{"formula": "Co₂Ni₆W", "sg": "C2/m", "xc": "r²SCAN", "partial DOS of W 5d states at E_F per eV and W atom": 0.70, "partial DOS of Co 3d states at E_F per eV and Co atom": 1.05, "partial DOS of Ni 3d states at E_F per eV and Ni atom": 0.85}
{"formula": "FePd4Pt3", "sg": "Pmmn", "xc": "r²SCAN", "partial DOS of Fe 3d states at E_F per eV and Fe atom": 0.51, "partial DOS of Pd 4d states at E_F per eV and Pd atom": 0.66, "partial DOS of Pt 5d states at E_F per eV and Pt atom": 0.82}
{"formula": "Ca₂Ga₂Zn₁₅", "sg": "R-3m", "xc": "r²SCAN", "partial DOS of Ca 3d states at E_F per eV and Ca atom": 0.43, "partial DOS of Zn 3d states at E_F per eV and Zn atom": 0.006, "partial DOS of Ga 4s states at E_F per eV and Ga atom": 0.034, "partial DOS of Ga 4p states at E_F per eV and Ga atom": 0.25}
{"formula": "InRuTi₂", "sg": "P4/mmm", "xc": "r²SCAN", "partial DOS of Ti 3d states at E_F per eV and Ti atom": 1.33, "partial DOS of Ru 4d states at E_F per eV and Ru atom": 0.33, "partial DOS of In 5s states at E_F per eV and In atom": 0.008, "partial DOS of In 5p states at E_F per eV and In atom": 0.16}
{"formula": "GeNiRh₄Zn₂", "sg": "P4/mmm", "xc": "r²SCAN", "partial DOS of Ni 3d states at E_F per eV and Ni atom": 0.67, "partial DOS of Rh 4d states at E_F per eV and Rh atom": 0.30, "partial DOS of Zn 3d states at E_F per eV and Zn atom": 0.009, "partial DOS of Ge 4s states at E_F per eV and Ge atom": 0.026, "partial DOS of Ge 4p states at E_F per eV and Ge atom": 0.095}
{"formula": "YbPt2B", "sg": "P6222", "xc": "r²SCAN", "partial DOS of Yb 5d states at E_F per eV and Yb atom": 0.20, "partial DOS of Yb 4f states at E_F per eV and Yb atom": 4.45, "partial DOS of Pt 5d states at E_F per eV and Pt atom": 0.16, "partial DOS of B 2p states at E_F per eV and B atom": 0.23}
{"formula": "IrSnY₃", "sg": "Cmcm", "xc": "r²SCAN", "partial DOS of Y 4d states at E_F per eV and Y atom": 0.87, "partial DOS of Ir 5d states at E_F per eV and Ir atom": 0.30, "partial DOS of Sn 5s states at E_F per eV and Sn atom": 0.030, "partial DOS of Sn 5p states at E_F per eV and Sn atom": 0.45}
{"formula": "Ru₄TaY₃", "sg": "P4/mmm", "xc": "r²SCAN", "partial DOS of Y 4d states at E_F per eV and Y atom": 0.24, "partial DOS of Ta 5d states at E_F per eV and Ta atom": 0.17, "partial DOS of Ru 4d states at E_F per eV and Ru atom": 0.31}